At the r²SCAN level, MoCo₂(10-10) surface [P6₃/mmc] (8.0 Å thick film) shows a magnetic moment per atom of 1.2 Bohr magnetons per atom.
According to r²SCAN, MnCu₃Al₄ [P4/mmm] has a magnetic moment per atom of 0.4 Bohr magnetons per atom.
At the GGA-PBEsol level, Fe₅Co₄Si₃ [Imm2] (remark: doubtful) shows a magnetic moment per atom of 1.3 Bohr magnetons per atom.
At the HISS level, MnCo₅Ga₂(100) surface [I4/mmm] (4.0 Å thick film) shows a magnetic moment per atom of 1.7 Bohr magnetons per atom.